Calculated properties

| Crystal | Space group | System | Theory | Remark | Result |
|---|---|---|---|---|---|
| CoFeSbSiTa<sub>2</sub> | Pmn2<sub>1</sub>, no. 31 | - | r²SCAN+rVV10 | - | G 112 GPa; tensile modulus 284 GPa |
| Al<sub>2</sub>CuN<sub>4</sub>P | I-4, no. 82 | (123) slab | r2SCAN | may be polar | surface energy 2.47 J/m² |